We ran DFT (r2SCAN) on Ag4ZnGa in Pmm2 and found that its Ag-4d N(EF) per eV per Ag atom is 0.037, its Zn-3d N(EF) per eV per Zn atom is 0.004, its Ga-4s N(EF) per eV per Ga atom is 0.074 and its Ga-4p N(EF) per eV per Ga atom is 0.35.
We ran DFT (r2SCAN) on Mg3Pd4As in #166 and found that its Pd-4d N(EF) per eV per Pd atom is 0.18, its As-4s N(EF) per eV per As atom is 0.066 and its As-4p N(EF) per eV per As atom is 0.36.
We ran DFT (r2SCAN) on MgVRh in #139 and found that its V-3d N(EF) per eV per V atom is 0.62 and its Rh-4d N(EF) per eV per Rh atom is 0.27.
We ran r2SCAN+rVV10 on Ba4RhAg in #15 and found that its Ba-5d N(EF) per eV per Ba atom is 0.41, its Rh-4d N(EF) per eV per Rh atom is 0.11 and its Ag-4d N(EF) per eV per Ag atom is 0.012.
When La2Ag4Al5 in #71 is calculated with DFT (r2SCAN), the La-5d N(EF) per eV per La atom is 0.46, the La-4f N(EF) per eV per La atom is 0.068, the Ag-4d N(EF) per eV per Ag atom is 0.034 and the Al-3p N(EF) per eV per Al atom is 0.23.
When CrPt12Sn3 in #123 is calculated with DFT (r2SCAN), the Cr-3d N(EF) per eV per Cr atom is 2.80, the Pt-5d N(EF) per eV per Pt atom is 0.69, the Sn-5s N(EF) per eV per Sn atom is 0.047 and the Sn-5p N(EF) per eV per Sn atom is 0.12.
We ran DFT (r2SCAN) on Y6PdAu5 in #65 and found that its Y-4d N(EF) per eV per Y atom is 0.63, its Pd-4d N(EF) per eV per Pd atom is 0.18 and its Au-5d N(EF) per eV per Au atom is 0.080.
When ScNiC in #131 is calculated with DFT (r2SCAN), the Sc-3d N(EF) per eV per Sc atom is 0.32, the Ni-3d N(EF) per eV per Ni atom is 0.56 and the C-2p N(EF) per eV per C atom is 0.28.
We ran DFT (r2SCAN) on Sc5As4S in Immm and found that its Sc-3d N(EF) per eV per Sc atom is 0.33, its As-4s N(EF) per eV per As atom is 0.001, its As-4p N(EF) per eV per As atom is 0.058 and its S-3p N(EF) per eV per S atom is 0.032.
When Y3Al2Sn4 in #12 is calculated with DFT (r2SCAN), the Y-4d N(EF) per eV per Y atom is 0.56, the Al-3p N(EF) per eV per Al atom is 0.16, the Sn-5s N(EF) per eV per Sn atom is 0.017 and the Sn-5p N(EF) per eV per Sn atom is 0.21.
We ran r2SCAN+U on Ba2CaCu2MoO8 in #123 and found that its Ba-5d N(EF) per eV per Ba atom is 0.003, its Ca-3d N(EF) per eV per Ca atom is 0.004, its Cu-3d N(EF) per eV per Cu atom is 0.13, its Mo-4d N(EF) per eV per Mo atom is 0.20 and its O-2p N(EF) per eV per O atom is 0.12.
We ran DFT (r2SCAN) on FeCuZn6 in #123 and found that its Fe-3d N(EF) per eV per Fe atom is 0.84, its Cu-3d N(EF) per eV per Cu atom is 0.085 and its Zn-3d N(EF) per eV per Zn atom is 0.008.
We ran DFT (r2SCAN) on LaRhCuGaSn in #129 and found that its Sn-5s N(EF) per eV per Sn atom is 0.029 and its Sn-5p N(EF) per eV per Sn atom is 0.26.
When Ca3Ag2Au in P4/mmm is calculated with DFT (r2SCAN), the Ca-3d N(EF) per eV per Ca atom is 0.81, the Ag-4d N(EF) per eV per Ag atom is 0.030 and the Au-5d N(EF) per eV per Au atom is 0.051.
We ran DFT (r2SCAN) on Sc4Pt9Al24 in #2 and found that its Sc-3d N(EF) per eV per Sc atom is 0.52, its Pt-5d N(EF) per eV per Pt atom is 0.092 and its Al-3p N(EF) per eV per Al atom is 0.15.
We ran DFT (r2SCAN) on LaIrGeSi2 in #107 and found that its La-5d N(EF) per eV per La atom is 0.22, its La-4f N(EF) per eV per La atom is 0.10, its Ir-5d N(EF) per eV per Ir atom is 0.25, its Ge-4s N(EF) per eV per Ge atom is 0.010, its Ge-4p N(EF) per eV per Ge atom is 0.30 and its Si-3p N(EF) per eV per Si atom is 0.16.
When CaCu4As3 in #123 is calculated with DFT (r2SCAN), the Ca-3d N(EF) per eV per Ca atom is 0.10, the Cu-3d N(EF) per eV per Cu atom is 0.15, the As-4s N(EF) per eV per As atom is 0.022 and the As-4p N(EF) per eV per As atom is 0.40.
When Hf3Mn2Pt in #123 is calculated with DFT (r2SCAN), the Hf-5d N(EF) per eV per Hf atom is 0.14, the Mn-3d N(EF) per eV per Mn atom is 0.58 and the Pt-5d N(EF) per eV per Pt atom is 0.079.
When BaCu3Si2 in #12 is calculated with DFT (r2SCAN), the Ba-5d N(EF) per eV per Ba atom is 0.54, the Cu-3d N(EF) per eV per Cu atom is 0.14 and the Si-3p N(EF) per eV per Si atom is 0.57.
We ran DFT (r2SCAN) on Y2FeAl4Ge2 in #139 and found that its Y-4d N(EF) per eV per Y atom is 0.55, its Fe-3d N(EF) per eV per Fe atom is 0.72, its Al-3p N(EF) per eV per Al atom is 0.20, its Ge-4s N(EF) per eV per Ge atom is 0.008 and its Ge-4p N(EF) per eV per Ge atom is 0.18.
We ran DFT (r2SCAN) on Sc6PtAs2Se3 in #12 and found that its Sc-3d N(EF) per eV per Sc atom is 0.82, its Pt-5d N(EF) per eV per Pt atom is 0.10, its As-4s N(EF) per eV per As atom is 0.003, its As-4p N(EF) per eV per As atom is 0.058 and its Se-4p N(EF) per eV per Se atom is 0.072.
When HfTe3 in Cmcm is calculated with r2SCAN+rVV10, the Hf-5d N(EF) per eV per Hf atom is 0.17, the Te-5s N(EF) per eV per Te atom is 0.014 and the Te-5p N(EF) per eV per Te atom is 0.27.
When Mn4B3 in Pnma is calculated with DFT (r2SCAN), the Mn-3d N(EF) per eV per Mn atom is 0.62 and the B-2p N(EF) per eV per B atom is 0.12.
We ran DFT (r2SCAN) on MoPdPt in #62 and found that its Mo-4d N(EF) per eV per Mo atom is 1.05, its Pd-4d N(EF) per eV per Pd atom is 0.30 and its Pt-5d N(EF) per eV per Pt atom is 0.39.
We ran DFT (r2SCAN) on EuYTl2 in #123 and found that its Eu-5d N(EF) per eV per Eu atom is 0.56, its Eu-4f N(EF) per eV per Eu atom is 0.24, its Y-4d N(EF) per eV per Y atom is 0.74, its Tl-6s N(EF) per eV per Tl atom is 0.045 and its Tl-6p N(EF) per eV per Tl atom is 0.38.
We ran DFT (r2SCAN) on MnFe6P4 in #187 and found that its Mn-3d N(EF) per eV per Mn atom is 0.37, its Fe-3d N(EF) per eV per Fe atom is 0.72 and its P-3p N(EF) per eV per P atom is 0.17.
When V3Cr3B8 in #25 is calculated with DFT (r2SCAN), the V-3d N(EF) per eV per V atom is 0.66, the Cr-3d N(EF) per eV per Cr atom is 0.90 and the B-2p N(EF) per eV per B atom is 0.061.
When Hf3RuAl3Si2 in P-62m is calculated with DFT (r2SCAN), the Hf-5d N(EF) per eV per Hf atom is 1.05, the Ru-4d N(EF) per eV per Ru atom is 0.61, the Al-3p N(EF) per eV per Al atom is 0.18 and the Si-3p N(EF) per eV per Si atom is 0.11.
We ran DFT (r2SCAN) on Mg2Au4Zn3 in #12 and found that its Au-5d N(EF) per eV per Au atom is 0.053 and its Zn-3d N(EF) per eV per Zn atom is 0.004.
We ran DFT (r2SCAN) on Sr2Pt4ZnSb3 in #115 and found that its Sr-4d N(EF) per eV per Sr atom is 0.37, its Pt-5d N(EF) per eV per Pt atom is 0.29, its Zn-3d N(EF) per eV per Zn atom is 0.006, its Sb-5s N(EF) per eV per Sb atom is 0.038 and its Sb-5p N(EF) per eV per Sb atom is 0.40.
When Mg8Au2Ge in #71 is calculated with DFT (r2SCAN), the Au-5d N(EF) per eV per Au atom is 0.026, the Ge-4s N(EF) per eV per Ge atom is 0.031 and the Ge-4p N(EF) per eV per Ge atom is 0.45.
We ran DFT (r2SCAN) on Hf3Fe2Zn in #123 and found that its Hf-5d N(EF) per eV per Hf atom is 0.54, its Fe-3d N(EF) per eV per Fe atom is 0.38 and its Zn-3d N(EF) per eV per Zn atom is 0.019.